DFT results

At the optB88-vdW//rev-vdW-DF2 level, PtF₆(ads) → PtF₅(ads) + F(ads) on Si-terminated PtSi(011), axes b < a < c, at an H precoverage of 2.5 nm⁻² (slab cell with a surface area of 1.58 nm²) (remark: the same calculation in rev-vdW-DF2 missed its lab check on clean surfaces' barriers; any barrier to entering the layer is left out; further bonds break past the saddle) shows an energy of the activated complex relative to the reactant in the gas phase of -6.65 eV. According to r²SCAN, a Ga atom (bonded to 4 O; 2.90 Å from the defect) at an O vacancy holding two H (charge +2; as one H on metal and a hydroxyl; the missing O was bonded to 1 Ga and 3 Zn; nearest metals Ga at 1.6 Å, Zn at 2.1 Å, Zn at 2.1 Å, Zn at 2.6 Å and In at 3.4 Å) in amorphous InGaZnO_x (In/Ga/Zn molar ratio 1/3/6) (remark: such values missed their lab check; a learned potential made the glass) has a C_Q (e²qQ/h) of ⁷¹Ga of -11.9 MHz and a quadrupolar asymmetry of 0.58. According to r2SCAN+rVV10, the band of the Si-O stretch of OH bonded to Si (3 modes per cell) at the reacting site after the step Si-O-H* + HfCl4 → Si-O-HfCl3* + HCl (earlier: SiCl4 binds at O-H and loses Cl as HCl, then H2O replaces the grafted group's Cl with OH, releasing HCl (three times)) on α-cristobalite SiO2(101) with 4.9 single silanols per nm² (1.6 nm² cell) (remark: the product may have lower forms) has a d_avg of the bonds involved in the stretching mode of 1.627 Å, a Cartesian force constant of the bonded pair projected onto the bond axis of 26.3 eV/Å² and a relative weight of the specified vibration in the band of 72 %. According to r²SCAN, an H atom (neighbours Ga at 1.56 Å (which has 3 O), In at 2.33 Å (5 O); nearest O at 2.52 and 2.66 Å) at an O vacancy holding one H (charge +1; as H on metal; the missing O was bonded to 2 In and 2 Ga; nearest metals Ga at 1.9 Å, In at 2.3 Å, Ga at 2.4 Å, In at 2.5 Å and Ga at 3.4 Å) in a-InGaO (In:Ga = 3:1) (remark: such values missed their lab check, which had only other elements; a learned potential made the glass; the structure isn't a minimum in HSE06; includes a lasting rearrangement of the glass) has a NQCC C_Q for ²H of 0.082 MHz and a quadrupolar asymmetry of 0.08. At the transition-state theory on ωB97M-V//r2SCAN+rVV10 level, the ligand transfer F* + SiH2Cl2 → Cl* + SiH2FCl, which hands Cl to a top Li atom (originally bonded to 5 F) on LiF(100) slab (1.18 nm² slab cell) (remark: r2SCAN+rVV10 missed its lab check on barriers; a higher saddle may lie on the way; a lower path may exist; the saddle may be that of another motion) shows a log10 of the gas-surface reaction rate per open site in s⁻¹ at 1 Torr and 150 °C, gas phase as the initial state of -8.4, a log10 of the gas-surface reaction rate per open site in s⁻¹ at 1 Torr and 250 °C, gas phase as the initial state of -6.5, a log10 of the gas-surface reaction rate per open site in s⁻¹ at 1 Torr and 350 °C, gas phase as the initial state of -5.2, a log10 k (k in s⁻¹) at 150 °C, starting from the adsorbed state of -0.6, a log10 k (k in s⁻¹) at 250 °C, starting from the adsorbed state of 1.8 and a log10 k (k in s⁻¹) at 350 °C, starting from the adsorbed state of 3.5. At the ωB97M-V//ωB97X-D3(BJ) level, gaseous Co(CO)(NO)(N2) (name: carbonyl(dinitrogen)(nitrosyl)cobalt) (remark: spin-contaminated) shows a contribution of cobalt 3d atomic orbitals to the molecular orbital that loses an electron on vertical ionization of 75 %, a contribution of nitrogen 2p atomic orbitals to the molecular orbital that loses an electron on vertical ionization of 12 %, a contribution of oxygen 2p atomic orbitals to the molecular orbital that loses an electron on vertical ionization of 6 %, a contribution of cobalt 4s atomic orbitals to the molecular orbital that loses an electron on vertical ionization of 4 % and a r_rms of the orbital vacated on vertical ionisation of 1.2 Å. According to transition-state theory with Eckart tunneling on PW6B95-D3(BJ)//ωB97X-D3(BJ), the gas-phase ligand metathesis Ti(N(CH₃)₂)4 + SiH₂Cl₂ → TiH(N(CH₃)₂)3 + SiHCl₂N(CH₃)₂ (remark: not checked against measurements) has a log10 k at 100 °C (high-pressure limit, k in cm³ molecule⁻¹ s⁻¹) of -20.6, a log10 k at 200 °C (high-pressure limit, k in cm³ molecule⁻¹ s⁻¹) of -19.7, a log10 k at 300 °C (high-pressure limit, k in cm³ molecule⁻¹ s⁻¹) of -19.1 and a log10 k at 400 °C (high-pressure limit, k in cm³ molecule⁻¹ s⁻¹) of -18.7. According to r²SCAN, C trapped at a vacancy of Ni in NiSi₂ (Fm-3m) (C adjacent to 4 Si, counting the cost of creating the vacancy, diamond as C source, pure Ni as sink for the removed atom) (remark: not checked against measurements) has an E_sol (no ZPE) of 4.39 eV. According to transition-state theory on HSE06//r2SCAN+rVV10, a single Au adatom on monolayer MoS2 under 3% of biaxial tension (remark: the same calculation in r2SCAN+rVV10 missed its lab check on barriers; the prefactor is assumed, and may be tenfold off; only a scale, as the barrier is under 3 kT) has a k_hop per path along the easiest direction (T = 25 °C) of 4.1e+11 s⁻¹, a k_hop per path along the easiest direction (T = 100 °C) of 8.8e+11 s⁻¹, a k_hop per path along the easiest direction (T = 250 °C) of 2.3e+12 s⁻¹ and a k_hop per path along the easiest direction (T = 400 °C) of 4.2e+12 s⁻¹. At the r²SCAN level, AlAs (F-43m) (under (001)[110] shear, all other stress components relaxed) shows a ρv² of the slowest elastic wave under 28% shear strain of 10.0 GPa. At the PBEsol (partly with r2SCAN force constants) + T-matrix and Boltzmann transport level, rhodium incorporated on the silicon sublattice (Rh_Si) in zinc-blende Ge₀.₅Si₀.₅ (F-43m) (modeled as ordered, uncharged defects at 1E20/cm³, 1 unpaired e⁻ each) (remark: the same calculation in r2SCAN missed its lab check; leaves out scattering by the defect's spin or reorientation; rough, as its electronic state depends on the k-points; the real, disordered material conducts heat much less well) shows a decrease in the lattice contribution to the thermal conductivity at room temperature of 75 % and a Δ(1/κ) at room temperature of 27 m K/kW. At the HSE06 level, H interstitial in amorphous In-Si-O (In:Si = 14:1) (152-atom cell, configuration 6, Fermi energy at the conduction band edge, ½H₂ reference) (remark: a learned potential made the glass; the activation energy is too high, to judge by measurements on In-Ga-Zn oxides) shows a ΔEf(min) + ΔEm(long-range) for charge state +1 of -0.25 eV. At the r²SCAN level, TiAl (P4/mmm) (L1₀, constant hydrostatic pressure of −2 GPa, tensile loading along [001], remaining stress components relaxed, stress and strain relative to the hydrostatically stretched reference) (remark: past the first instability in r2SCAN) shows an enthalpy change ΔH at a tensile strain of 35% of 590.7 meV per atom, an enthalpy change ΔH at a tensile strain of 37.5% of 656.7 meV per atom, an enthalpy change ΔH at a tensile strain of 40% of 722.3 meV per atom and an enthalpy change ΔH at a tensile strain of 42.5% of 786.8 meV per atom. According to DD-PBE0 on HSE06 geometries, a defect pair of lithium incorporated on the gallium sublattice and oxygen incorporated on the nitrogen sublattice (Li_Ga–O_N) in alpha-GaN (charge 0, spin 1/2, about Cs symmetry, nucleus: Ga with 4 N at 1.94 to 1.95 Å, 4.38 Å from the atom with the most spin, mean of 2 alike) has an e²qQ/h for ⁶⁹Ga of 1.63 MHz and a spin density integrated over the atom's Voronoi cell of 0.001 electrons. According to r²SCAN, V_O defect in the interface region of a-ZrO₂ on a-SiO₂ (interface 2, depth 0.6 Å into a-ZrO₂, CN(Si) = 1, CN(Zr) = 2) (remark: one site in one model; a metastable level in HSE06; a nearby site is lower; a lower state of another sort isn't counted; includes a wider rearrangement of the stack; the same calculation in HSE06 missed its lab check) has a (+1/0) charge transition level above the a-ZrO₂ VBM of 1.86 eV. According to r²SCAN, titanium substituting for silicon at the (211) twin boundary in C11b WSi₂ (on the Si site under the strongest compression, 1 solute/0.85 nm²) (remark: not checked against measurements) has a segregation energy relative to a substitutional site in bulk WSi₂ (negative = favorable segregation) of -0.29 eV.